First-principles data

Within DFT-r2SCAN, tetragonal Ca2CuN2 in #139 (remark: the magnetic order is undecided) is found to have a net magnetization of 0.19 Bohr magnetons per atom.
Within DFT-r2SCAN, tetragonal Ca2H2Te in #139 is found to have an enthalpy of formation of -1.15 eV/atom.
type-VIII clathrate Sn (non-spin-polarized) was studied in r²SCAN+rVV10, where its computed minimum direct band gap equals 0.98 eV. In experiments on Sn (α, Fd-3m), the band gap is 0.0 eV (0 K).
Within DFT-r2SCAN, rhombohedral Sr6Tl2Ga9Al6Ge31 in #155 is found to have a net magnetization of 0.00 Bohr magnetons per atom.
Sr2Mg2As3 in C2/m was studied in r²SCAN+rVV10, where its shear modulus G equals 36 GPa and its Young's modulus E equals 87 GPa.
Within DFT-HSE06, monoclinic CuVO2 in #12 (remark: with a line 71% as strong at 372 cm⁻¹) is found to have a HSE06 Raman shift of the most intense line of 352 cm⁻¹.
trigonal In2C3Te3 in #164 was studied in DFT-HSE06, where its computed band-gap energy equals 0.10 eV.
trigonal LiBiSe2(01-13) in #156 was studied in r²SCAN+rVV10, where its surface energy per unit area equals 0.40 J/m².